Calculated properties

Crystal	Case	Theory	Remark	log10 of the net rate per site in s⁻¹ at 150 °C, for this reaction in the absence of competing ones	log10 of the net rate per site in s⁻¹ at 250 °C, for this reaction in the absence of competing ones	log10 of the net rate per site in s⁻¹ at 350 °C, for this reaction in the absence of competing ones
a-SiO2 with an OH site density of 4.1 sites/nm²	reaction O-H* + RuO4 → O-RuO3(OH)* at a full inhibitor layer of butylphosphonic acid (bound by BuPO3H2 + OH* → PC4H10O3* + H2O; 3.4 per nm²), less one molecule per cell,, 1.45 nm² surface unit cell, gas-phase pressure of 10 Pa	transition-state theory on optB88-vdW//r²SCAN+rVV10	not checked against measurements; an unconfirmed saddle; one patch of a glass that a learned potential made; the product can fall back, so it assumes a further step that takes 1 s; the slab has a lower form; with estimated vibrations	-18.5	-17.3	-16.4